First-principles data

Calculations on an O atom (bonded to 2 In and 1 Ga; 3.35 Å from the defect) at interstitial H (charge +1; as a hydroxyl; nearest metals Ga at 2.3 Å, Ga at 2.6 Å, In at 2.7 Å, Ga at 2.9 Å and Ga at 3.1 Å) in reduced-density amorphous InGaZnO4 (ρ = 4.75 g cm⁻³) with DFT-r2SCAN (remark: not checked against measurements; a learned potential made the glass; includes a lasting rearrangement of the glass; without the cell's charged background, about 0.2 eV higher per unit of positive charge; with the core hole its sign may differ) yield an initial-state O 1s core-level binding energy shift relative to the O average in the defect-free film of 0.06 eV and an initial-state chemical shift of the O 1s XPS binding energy from the same atom's defect-free value of -0.09 eV.